First-principles data

1. OH-terminated amorphous Al2O3 (7.2 OH nm⁻²), reaction MoCl5 → MoCl4* + Cl* at a full inhibitor layer of isopropanol (bound by iPrOH + OH* → C3H7O* + H2O; 3.6 per nm²), less one molecule per cell,, A = 1.11 nm² per cell: rev-vdW-DF2//r2SCAN+rVV10 (remark: not checked against measurements; a product has no bond to the surface, and might desorb; a surface atom is drawn up, over an unknown barrier; one patch of a glass that a learned potential made; other bonds change too; the slab has a lower form) reaction energy with the products still adsorbed, referenced to the separated reactants -1.66 eV
2. Cu native-oxide surrogate, Cu2O(100) with 5.6 bridging OH per square nanometer, reaction butanal → C4H7O* + H* (by C-H scission), A = 1.43 nm² per cell: r2SCAN+rVV10 (remark: not checked against measurements) reaction energy from the separated reactants to the adsorbed products, with the surface annealed -0.46 eV
3. pristine Ru(0001), reaction MoO2Cl2 → MoO2Cl2* (between the inhibitors) at a full inhibitor layer of butanethiol (bound by BuSH → C4H9S* + ½ H2; 5.7 per nm²), less one molecule per cell,, A = 1.57 nm² per cell: r2SCAN+rVV10 (remark: not checked against measurements) reaction energy with the products still adsorbed, referenced to the separated reactants -3.02 eV
4. otherwise clean Si(001)-2×1, strained by −3.0% in its plane, reaction SiH2Cl* → SiHCl* + H* (decomposition of an adsorbed fragment; the group's H moves to a surface Si atom that is two bonds from its site, and its Si atom bonds to a surface Si atom that is two bonds from its site) at the two atoms of one dimer (Si-SiH2Cl and Si-Cl), 2.22 nm² cell: r2SCAN+rVV10 (remark: not checked against measurements) reaction energy to the product, at the best site found -0.90 eV
5. amorphous SiO2 with 4.1 OH per nm², reaction O-[C4H12NSi]* + MoCp2H2 → O-MoH(C5H5)2* + [C4H12NSi]H (MoCp2H2 = bis(cyclopentadienyl)dihydridomolybdenum) at a full inhibitor layer of bis(dimethylamino)dimethylsilane (bound by SiMe2(NMe2)2 + H* → SiC4H12N* + C2H7N; 2.1 per nm²), less one molecule per cell,, 1.45 nm² cell: rev-vdW-DF2//r2SCAN+rVV10 (remark: not checked against measurements; one patch of a glass that a learned potential made; the reference layer relaxed to a lower form; the slab has a lower form) reaction energy with the products still adsorbed, referenced to the separated reactants 0.71 eV, reaction energy to the fully separated products, referenced to the separated reactants 1.38 eV
6. cyclo[C(CHCH2)CHCHCHCH](ads) + O(ads) → cyclo[C(CHCH)CHCHCHCH](ads) + OH(ads) on Mo(110): optB88-vdW//rev-vdW-DF2 (remark: not checked against measurements) reaction energy with each species adsorbed separately 0.79 eV
7. the reaction Al(N(CH3)2)3I* → Al(N(CH3)2)2I* + N(CH3)2* on Al/Sc-terminated Al3Sc(111): RPBE//rev-vdW-DF2 (remark: this method puts whole depositions too far uphill) reaction energy with each species adsorbed separately -0.37 eV
8. cyclo[C(CH2CH3)(SiH)CHCHCHCH]* decomposition to adsorbed ethylcyclopentadienyl and SiH* over Ni/Si-terminated NiSi(111): RPBE//rev-vdW-DF2 (remark: not checked against measurements; the surface itself rearranges) reaction energy with each species adsorbed separately -0.80 eV
9. scission of surface-bound CH2C(O)N into surface-bound CH2 and NCO on Cu(111): optB88-vdW//rev-vdW-DF2 (remark: not checked against measurements) reaction energy with each species adsorbed separately -0.22 eV
10. clean Si(001)-(2×1) under +3.0% biaxial strain, reaction As (adatom) + Si (top layer) → As (top layer) + Si (adatom) (an adatom's exchange into the top layer), A = 2.51 nm² per surface cell: RPBE//r2SCAN+rVV10 (remark: not checked against measurements; a bare dimer is flat rather than buckled in some state; a structure isn't fully relaxed; its electronic state is in doubt; on this stretched face a flat dimer may be lower) reaction energy ΔE -0.18 eV
11. hydroxylated monoclinic HfO2(-111), with 2.3 terminal OH and 2.3 bridging OH per nm², reaction O-H* + MoCl5 → O-MoCl4* + HCl (first ligand exchange), 1.31 nm² cell: r2SCAN+rVV10 (remark: not checked against measurements) energy of reaction from isolated reactants to isolated products, at the best site identified -2.46 eV
12. CHCHO(a) → CHCO(a) + H(a) on the Rh(211) facet: RPBE//rev-vdW-DF2 (remark: not checked against measurements) reaction energy with each species adsorbed separately -0.29 eV
13. cyclo[C(CH)CHCHCHCH](ads) + O(ads) → cyclo[C(C)CHCHCHCH](ads) + OH(ads) on Ir(111): rev-vdW-DF2 (remark: not checked against measurements) reaction energy with each species adsorbed separately 0.28 eV
14. the reaction SiH2* → SiH* + H* on Si-terminated C54-TiSi2(111): rev-vdW-DF2 (remark: not checked against measurements) reaction energy with each species adsorbed separately -0.11 eV
15. the reaction CHC* → CH* + C* on Si-terminated IrSi(011) (axes b < a < c): RPBE//rev-vdW-DF2 (remark: not checked against measurements) reaction energy with each species adsorbed separately 1.55 eV
16. β-Si3N4 (0001) surface with NH2 and NH densities of 6.0 and 6.0 nm⁻², respectively, reaction N-SiH2Cl* + N2H4 → N-SiH2(NHNH2)* + HCl (co-reactant's ligand exchange; following N-H* + SiH2Cl2 → N-SiH2Cl* + HCl; the grafted Si is bonded to one NH of the surface), A = 1.50 nm² per surface cell: HSE06-D3(BJ)//r2SCAN+rVV10 (remark: not checked against measurements; other bonds change too) reaction energy with both reactants and products at infinite separation 0.53 eV, ΔE_rxn from the separated reactants to the adsorbed products, prior to desorption -0.58 eV, energy needed to release the adsorbed product into the gas phase 1.11 eV
17. surface reaction CH2CH_ads → CH2_ads + CH_ads on TaSi2(10-12), Si termination: optB88-vdW//rev-vdW-DF2 (remark: not checked against measurements; the surface itself rearranges) reaction energy with each species adsorbed separately -0.41 eV
18. a-SiC:H (42 at.% H, Si40C44H60), reaction Si-Si + HCl → Si-Cl + H-Si of one molecule with one Si-Si bond, at one 2.49 Å bond picked for a low product, with the attacked Si bonded to 1 H, 2 C and 1 Si, and the leaving Si to 3 C and 1 Si at angles of 98°, 107° and 135° to the bond: rev-vdW-DF2 on r2SCAN+rVV10 geometries (remark: the same calculation in r2SCAN+rVV10 missed its lab check on reaction energies; the glass is a bond-switching model) energy of the product minus that of the free molecule plus the empty glass -0.72 eV
19. amorphous Ta2O5 with 4.7 OH per nm², reaction [C4H9S]* + Ru(tmm)(CO)3 → [C4H9S]Ru(tmm)(CO)2* + CO (Ru(tmm)(CO)3 = tricarbonyl(trimethylenemethane)ruthenium) at a full inhibitor layer of butanethiol (bound by BuSH + OH* → C4H9S* + H2O; 3.1 per nm²), 1.27 nm² cell: r2SCAN+rVV10 (remark: not checked against measurements; one patch of a glass that a learned potential made; the slab has a lower form) reaction energy with the products still adsorbed, referenced to the separated reactants 0.80 eV, reaction energy to the fully separated products, referenced to the separated reactants 0.94 eV
20. hydroxylated monoclinic ZrO2(-111) with 4.5 bridging OH nm⁻², reaction O-H* + Ru(EtCp)2 → O-Ru(EtCp)* + EtCpH (Ru(EtCp)2 = bis(ethylcyclopentadienyl)ruthenium) at a full inhibitor layer of butanal (bound by butanal + H* → C4H9O*; 3.0 per nm²), less one molecule per cell,, A = 1.33 nm² per cell: rev-vdW-DF2//r2SCAN+rVV10 (remark: not checked against measurements; the separated products may be too high) reaction energy to the fully separated products, referenced to the separated reactants 1.53 eV
21. loss of one H atom from adsorbed CH4 to the Co/Si-terminated CoSi(100) surface, leaving CH3* and H*: rev-vdW-DF2 (remark: not checked against measurements) reaction energy with each species adsorbed separately 0.16 eV
22. clean TiN (100) facet, reaction [CH3S]* + MoCl5 → Cl* + [CH3S]MoCl4* at a full inhibitor layer of methanethiol (bound by MeSH → CH3S* + ½ H2; 6.2 per nm²), less one molecule per cell,, A = 1.78 nm² per cell: optB88-vdW//r2SCAN+rVV10 (remark: not checked against measurements; in the adsorbed product the ligand only bridges to the surface) reaction energy with the products still adsorbed, referenced to the separated reactants -2.08 eV
23. reaction of adsorbed TaI2 with adsorbed H to form adsorbed TaI and HI on the N-terminated (10-11) surface of ε-TaN: rev-vdW-DF2 (remark: this method puts whole depositions too far uphill) reaction energy with each species adsorbed separately 2.38 eV
24. CH3N_ads → CH3_ads + N_ads on silicon-terminated CoSi2(111): optB88-vdW//rev-vdW-DF2 (remark: not checked against measurements; the surface itself rearranges) reaction energy with each species adsorbed separately 0.22 eV